Computed values

Task: estimate the r2SCAN meta-GGA result for a-Zr₀.₆₆Pd₀.₂₁N₀.₁₃ (remark: a learned potential made the glass).
Answer: harmonic specific heat at 500 K 0.286 J/g·K and harmonic specific heat at 600 K 0.289 J/g·K

Task: estimate the r2SCAN meta-GGA result for amorphous zinc indium oxide (In/(Zn+In) = 0.29) (remark: a learned potential made the glass).
Answer: total dielectric constant (electronic + ionic) 13.270